Computed values

compound & space group & case & functional & remark & result \\
\hline
orthorhombic BaAgO$_2$ & Cmcm, No. 63 & - & DFT-PBEsol & - & theoretical E$_g$ 0.00 eV \\
chalcopyrite CuBSe2 & I-42d & -1.5% biaxial strain in the (100) plane & HISS+SOC & - & theoretical E$_g$ 2.59 eV \\
triclinic TaNb$_2$Ru$_3$Ni$_3$Cu$_3$ & P-1, No. 2 & - & SevenNet-0 (machine-learned potential) & doubtful: it relaxed to a cell whose proportions differ from the given one's by over 8% & formation energy from the elements -0.05 eV per atom \\
rhombohedral RbCrS$_2$ & R3m, No. 160 & +2% biaxial strain parallel to (10-10), zero out-of-plane strain & revTPSS & - & magnetization M 0.75 μB per atom \\
tetragonal NbRu$_2$Cu & P4/mmm, No. 123 & - & DFT-PBEsol & - & cell volume per atom 13.8 Å³ per atom \\
cubic ScZrRhCu & F-43m, No. 216 & - & DFT-HSE06 & - & near-Fermi-level density of states (DOS, window half-width ≈ 0.2 eV) 0.570 states/eV per atom; Fermi velocity averaged over the Fermi surface 4.905 10⁵ m/s \\
trigonal VTiSiC$_3$ & P3m1, No. 156 & - & DFT (LDA) & - & near-Fermi-level density of states (DOS, window half-width ≈ 0.2 eV) 0.442 states/eV per atom \\
orthorhombic Al$_3$GaC$_2$O$_2$ & Fmm2, No. 42 & - & AFQMC & - & atomisation energy per atom 5.551 eV per atom \\
monoclinic Pb$_4$AtI$_7$ & Cm, No. 8 & - & r2SCAN+rVV10 & - & formation energy from the elements -0.99 eV per atom \\
monoclinic Ca$_2$La$_4$Co$_3$Ni & Cm, No. 8 & - & DFT-r2SCAN & - & crystallographic density D$_x$ 5.419 g/cm^3; mean NN distance 2.826 Å; length of lattice vector a 7.826 Å; b-axis length 7.830 Å; unit-cell parameter c 8.928 Å; β (conventional cell) 102.6 deg \\
B2 LuZn & Pm-3m, No. 221 & - & AM05 & - & near-Fermi-level density of states (DOS, window half-width ≈ 0.2 eV) 0.839 states/eV per atom; Fermi velocity averaged over the Fermi surface 4.057 10⁵ m/s \\
orthorhombic LaInTe$_2$ & Amm2, No. 38 & - & DFT-PBEsol & - & length of lattice vector a 4.633 Å; b-axis length 4.368 Å; unit-cell parameter c 11.87 Å; crystallographic density D$_x$ 7.036 g/cm^3; mean NN distance 3.039 Å \\
monoclinic KIBr & C2/m, No. 12 & - & DFT-PBEsol & - & cell volume per atom 45.0 Å³ per atom \\
tetragonal Pb$_4$SnS$_3$Se$_2$ & I4mm, No. 107 & - & DFT-r2SCAN & - & cell volume per atom 27.6 Å³ per atom \\
trigonal RuCu$_2$ & P-3m1, No. 164 & - & DFT-HSE06 & - & cell volume per atom 12.5 Å³ per atom \\
orthorhombic PtBiTe & Pmn2$_1$, No. 31 & - & mBEEF & - & cell volume per atom 25.5 Å³ per atom \\